First-principles data

| Crystal | Symmetry | Case | Theory | Remark | Result |
|---|---|---|---|---|---|
| NiCu3 | R-3m | +0.5% biaxial strain in the (0001) plane | MEAM (force field) | - | energy relative to the unstrained cell 0.545 meV/atom; mean in-plane stress, positive in tension 1.488 GPa |
| CuSnO2 | P4mm | +3% uniaxial strain along [100] | LDA | doubtful | energy relative to the unstrained cell 5.752 meV/atom |
| strontium titanium oxide | P6_3/mmc | +3.6% biaxial strain in the (0001) plane | rigid-ion Morse (force field) | - | energy relative to the unstrained cell 29.35 meV/atom; mean in-plane stress, positive in tension 9.766 GPa |
| GeSi2N4 | Cc | -3% biaxial strain in the (001) plane, other dimensions held | MACE-MPA-0 (machine-learned potential) | - | energy relative to the unstrained cell 33.89 meV/atom; mean in-plane stress, positive in tension -18.34 GPa |